DFT results

Al in place of Co at the B20 CoSi(001) ∥ O-terminated α-quartz SiO2(0001) coincidence interface, area per solute 1.54 nm², supercell with 8:7 surface cells, rotation angle 0°, in-plane strains in SiO2 of 2.9% and 1.8% by DFT (PBEsol) (remark: not checked against measurements; an idealized interface, with no sites tried inside the SiO2; the partner has distorted; the host has moments that may be an artifact; the interface was relaxed in a higher electronic state) => lowest segregation energy, referenced to a substitutional site in bulk CoSi (negative values favour segregation) -2.96 eV
Co substituting for Si at the coincidence interface of B20 CoSi(001) with Ti(0001), substituting for Si 1.6 Å from the interface plane, one antisite atom per 1.15 nm², matched at 6:15 surface cells, rotated by 0°, Ti strained by 3.4% and -0.5% by DFT (r2SCAN) (remark: not checked against measurements; an idealized interface, with no sites tried inside the Ti; the partner has distorted; a lower structure may exist; the host has moments that may be an artifact; the interface was relaxed in a higher electronic state) => energy of the segregated solute minus that of the solute on a substitutional site in bulk CoSi -0.69 eV
Sb substituting for Si at the coincidence interface of B20 CoSi(001) with Ti-terminated TiN(111), area per solute 1.15 nm², supercell with 6:15 surface cells, rotation angle 0°, in-plane strains in TiN of 1.5% and -2.4% by DFT (r2SCAN) (remark: not checked against measurements; an idealized interface, with no sites tried inside the TiN; the host has moments that may be an artifact; the interface was relaxed in a higher electronic state) => lowest segregation energy, referenced to a substitutional site in bulk CoSi (negative values favour segregation) -1.40 eV
Sb substituting for Si at the coincidence interface of B20 CoSi(001) with Ta-terminated WC-type TaN(0001), area per solute 1.54 nm², supercell with 8:21 surface cells, rotation angle 0°, in-plane strains in TaN of -0.5% and -1.5% by RPBE (remark: not checked against measurements; an idealized interface, with no sites tried inside the TaN; the interface was relaxed in a higher electronic state) => lowest segregation energy, referenced to a substitutional site in bulk CoSi (negative values favour segregation) -1.15 eV